First-principles data

The band of the skeletal bend at N bonded to two C and Hf (mixed with the skeletal bend at Hf bonded to N and four O; one mode per cell) at the reacting site after the step O-H* + (O)2Hf(NEtMe)2* → (O)3Hf(NEtMe)* + HNEtMe (earlier: Hf(NEtMe)4 binds at O-H and loses NEtMe as HNEtMe, then the grafted group loses NEtMe as HNEtMe to another O-H) on amorphous SiO2 with 4.1 OH/nm² (1.5 nm² cell) was studied in r²SCAN+rVV10 (remark: one small patch, and a learned potential made the glass; the product may have lower forms), where its contrib. of named motion to band equals 43 %. Within r²SCAN+rVV10, the band of the skeletal bend at CH bonded to two C (mixed with the skeletal bend at C bonded to two C and Si; the 4th highest in wavenumber of 4 such; one mode per cell) at the reacting site after the step O-H* + SiPh(OMe)3 → O-SiPh(OMe)2* + MeOH on hydroxylated α-Al2O3(0001) slab bearing 15.3 bridging OH per square nanometer of surface (1.4 nm² cell) (remark: the product may have lower forms) is found to have a contrib. of named motion to band of 75 %. The band of the bend of NH bonded to two Si (mixed with the wag of NH2 bonded to Si; torsion of NH2 bonded to Si; the lower in wavenumber of 2 such; one mode per cell) at the reacting site after the step Mo(CO)6 → Mo(CO)5* + CO on β-Si3N4(0001) functionalized with NH2 at 6.0/nm² and NH at 6.0/nm² (1.5 nm² cell) was studied in r²SCAN+rVV10 (remark: the product may have lower forms; less sure, as it couples to atoms that were held), where its contrib. of named motion to band equals 42 %. Within r²SCAN+rVV10, the band of the antisymmetric Si-Cl stretch of Cl bonded to Hf and Si (mixed with the antisymmetric Hf-O stretch of O bonded to three Hf and Si; antisymmetric Hf-O stretch of OH bonded to two Hf; one mode per cell) at the reacting site after the step O-H* + SiCl4 → O-SiCl3* + HCl on hydroxylated monoclinic HfO2(-111), with 2.3 terminal OH and 2.3 bridging OH per nm² (1.3 nm² cell) (remark: the product may have lower forms; less sure, as it couples to atoms that were held) is found to have a contrib. of named motion to band of 39 %.